Calculated properties

- Ir(CH2CHCH2)(CO)3* + O* -> Ir(CH2CHCH)(CO)3* + OH* on Ir (111): harmonic transition-state theory on RPBE//rev-vdW-DF2 common logarithm of the rate constant of the back reaction in s⁻¹ per site, at 300 °C and unit coverages 0.6
- clean alpha-Al2O3 (0001), ordered monolayer of the phosphonic acid C6H7O3P (R-PO(OH)2 → RPO3H* + H*, R = phenyl, H* on a surface anion), 3.41 molecules per nm², 2 per cell: rev-vdW-DF2 (remark: not checked against measurements; protons moved, so the layer isn't quite the equation's product; includes a rearrangement of the surface) SAM formation energy per molecule vs the unfunctionalized surface and gas-phase precursor (negative if exothermic) -3.95 eV, area-normalized reaction energy with respect to the uncoated substrate and the vapor (negative values favorable) -13.5 eV/nm²
- amorphous gallium zinc oxide (Ga:Zn = 2:1 in atomic ratio) with interstitial oxygen, at a site where it rests at charge 0 as a peroxide ion, with O bonded to Ga at 2.06 Å, Ga at 2.22 Å, and O bonded to Ga at 1.95 Å, Ga at 2.08 Å: DD-PBE0 (remark: a learned potential made the glass; not checked against measurements, and a related check on crystals missed; one site in one model) (0/2−) level's depth below the conduction band minimum 1.99 eV, (0/2−) level relative to the valence band maximum 2.24 eV
- abstraction SiH3Cl(g) + H(g) → SiH3(g) + HCl(g): ωB97M-V//ωB97X-D3(BJ) ratio of the Eckart tunneling-corrected to the uncorrected rate constant for the highest TS at 100 °C 1.4, ratio of the Eckart tunneling-corrected to the uncorrected rate constant for the highest TS at 200 °C 1.2, ratio of the Eckart tunneling-corrected to the uncorrected rate constant for the highest TS at 300 °C 1.2, ratio of the Eckart tunneling-corrected to the uncorrected rate constant for the highest TS at 400 °C 1.1
- silicon, interstitial Sc atom (Sc_i), charge +2, spin 1/2, about C3v symmetry: DD-PBE0 on HSE06 geometries net unpaired spin on all scandium atoms combined 0.29 electrons, net unpaired spin on all silicon atoms combined 0.71 electrons
- gaseous IrI(CO), name: carbonyliodoiridium: B2GP-PLYP-D3(BJ)//ωB97X-D3(BJ) (remark: a ground state's spin is unsure) singlet–triplet splitting ΔE_ST (singlet minus triplet, no ZPE) -0.19 eV
- methylated amorphous SiO2 (a model of SiOCH), with 2.8 Si-CH3 and 1.4 OH per nm², trimethoxy(phenyl)silane adsorbed, 1.45 nm² cell: r²SCAN+rVV10 (remark: one patch of a glass that a learned potential made; the slab may have a lower form) nearest-neighbor distance from the molecule's O to surface H 1.76 Å, Bader charge of the adsorbate 0.05 e
- nonpolar layered hexagonal AlN in which the layers are held flat and boron substitutes for 8.33% of all cations while occupying only alternate basal layers, stress-free, Al44B4N48 cell: DFT (LDA) (remark: not checked against measurements) a 3.216 Å, unit-cell edge c 4.172 Å